compound	space group	case	functional	remark	log10 of the vacancies per host atom needed to trap half of the Ar (100 °C)	log10 of the vacancies per host atom needed to trap half of the Ar (400 °C)	log10 of the vacancies per host atom needed to trap half of the Ar (800 °C)
titanium mononitride	Fm-3m	one Ar atom captured by the Ti monovacancy	r2SCAN+rVV10 on rescaled r2SCAN geometries	not checked against measurements; the small cell strains the interstitial, raising its energy	-90.4	-49.5	-30.6
copper dialuminide	I4/mcm	one Ar atom captured by the Al monovacancy	RPBE on rescaled r2SCAN geometries	not checked against measurements; the small cell strains the interstitial, raising its energy	-32.5	-18.2	-11.5